We ran LDA on a bilayer of WSiGeN4 (N-Ge-N-W-N-Si-N from the bottom) on WSiGeN4 (N-Si-N-W-N-Ge-N from the bottom) midway between AbBcBbA BaAcAaB and AbBcBbA CbBaBbC stacking (stacking order: bottom → top, anions: uppercase) (remark: not checked against measurements) and found that its relative energy with respect to AbBcBbA BaAcAaB stacking is 31.41 meV per unit cell and its interlayer distance between facing atomic planes is 2.988 Å.